DFT results

Compound & Case & Theory & Remark & Segregation energy at the most favorable segregation site, referenced to the lowest-energy bulk Rh site (negative means segregation is favorable) [eV] \\
\hline
fcc Rh Σ11 (113)[11̄0] symmetric tilt GB with W at the boundary & solute concentration per unit boundary area: 1.19 nm⁻² & RPBE & the same calculation in r2SCAN missed its lab check; the solute's site lies off the boundary plane & -0.01 \\